Calculated properties

monoclinic gallium(III) oxide, Ga-site Mo, fourfold-coordinated Ga site, charge +1, 2 unpaired electrons, without scattering by free carriers, 1×10²⁰ defects per cm³; r2SCAN + T-matrix and Boltzmann transport (remark: this method missed its lab check on dopants that give free carriers; the defect's scattering is probably a little low; leaves out scattering by the defect's spin or reorientation); mean inverse phonon lifetime at 1.5 THz from defect-induced force-constant changes alone: 35 ns⁻¹; mean inverse phonon lifetime at 2 THz from defect-induced force-constant changes alone: 150 ns⁻¹; mean inverse phonon lifetime at 3 THz from defect-induced force-constant changes alone: 81 ns⁻¹; mean inverse phonon lifetime at 4 THz from defect-induced force-constant changes alone: 50 ns⁻¹; mean inverse phonon lifetime at 6 THz from defect-induced force-constant changes alone: 43 ns⁻¹
the gas-phase ligand exchange WBr5 + BCl3 → WBr4Cl + BBrCl2; transition-state theory with Eckart tunneling on PBE0-D3(BJ)//ωB97X-D3(BJ) (remark: not checked against measurements; strong spin-orbit coupling is left out); log10 k at 100 °C (high-pressure limit, k in cm³ molecule⁻¹ s⁻¹): -17.7; log10 k at 200 °C (high-pressure limit, k in cm³ molecule⁻¹ s⁻¹): -17.3; log10 k at 300 °C (high-pressure limit, k in cm³ molecule⁻¹ s⁻¹): -16.9; log10 k at 400 °C (high-pressure limit, k in cm³ molecule⁻¹ s⁻¹): -16.7
reaction Rh(acac)(CO)2* → Rh(CH3C(O)CHC(CH2)O)(CO)2* + H* on Rh(211) precovered with 7.9 O per nm², 1.78 nm² cell, acac: acetylacetonate; RPBE//rev-vdW-DF2 (remark: the surface itself rearranges; the layer rearranges into a higher form than its reference, and a lower one may exist; the reactant is unbound in this method, so this means little); forward activation barrier from the adsorbed reactant: 1.72 eV
metathesis reaction WF6 + Ga(CH3)3 → W(CH3)F5 + Ga(CH3)2F in the gas phase; transition-state theory with Eckart tunneling on PBE0-D3(BJ)//ωB97X-D3(BJ) (ωB97X-V for some structures) (remark: not checked against measurements); log10 k at 100 °C (high-pressure limit, k in cm³ molecule⁻¹ s⁻¹): -23.1; log10 k at 200 °C (high-pressure limit, k in cm³ molecule⁻¹ s⁻¹): -21.4; log10 k at 300 °C (high-pressure limit, k in cm³ molecule⁻¹ s⁻¹): -20.2; log10 k at 400 °C (high-pressure limit, k in cm³ molecule⁻¹ s⁻¹): -19.4
wz-AlN:Ca,Hf with 16.7% Ca and 16.7% Hf as percentages of all cation sites, (0001) film under +3% biaxial strain, one quasirandom Al32Ca8Hf8N48 supercell, lowest of the unconstrained polarization-reversal paths found, 48 f.u. reversed; r2SCAN+rVV10 (remark: not checked against measurements); ferroelectric switching energy barrier: 36.7 meV per formula unit
atomic-N-covered Al/Cu-terminated η2-CuAl(001) surface (axes b < c < a), slab area 1.23 × 10⁻¹⁴ cm² per cell; rev-vdW-DF2 (remark: not checked against measurements; the surface itself rearranges; at best metastable in rev-vdW-DF2; may be far too high, as forms that rebuild the surface were set aside); E_form per adsorbate (mean, 10.6 nm⁻², N2(g) reference): -0.77 eV
reaction PtF6* → PtF5* + F* on Si-terminated PtSi(011) (axes b < a < c) precovered with 3.8 CH3 per nm², slab area 1.58 × 10⁻¹⁴ cm² per cell; RPBE//rev-vdW-DF2 (remark: an adsorbed state may be short-lived; it may split as it lands; no saddle, as the path falls straight to the products; further bonds break past the saddle); energy barrier of the proposed pathway from the adsorbed reactant: 0.16 eV
wurtzite AlN (P63mc), S on N's site next to Sc on Al's site, charge 0, spin 1/2, about Cs symmetry, nucleus: N with 3 Al at 1.83 to 1.85 Å and 1 Sc at 2.14 Å, 2.14 Å from the atom with the most spin; HSE06; ¹⁴N HFC principal value Aii (lowest in magnitude): 1.16 MHz; intermediate-magnitude principal value of the ¹⁴N hyperfine tensor: -2.53 MHz; principal ¹⁴N hyperfine coupling constant of largest magnitude: -2.55 MHz; core spin-polarisation contribution to the ¹⁴N Fermi contact term: -0.56 MHz